DFT results

We ran DFT (r2SCAN) on the Sc3C4(100) surface (space group P4/mnc, No. 128) (top layer C (out of ScC3), then 2 Sc, ScC2 (out of ScC3) and 2 C) and found that its outer atoms move out from slab middle (C) is -0.15 Å.
When the HfScSb(101) surface (space group P4/nmm, No. 129) (top layer Sb, then Hf) is calculated with DFT (r2SCAN), the outer atoms move out from slab middle (Sb) is -0.01 Å.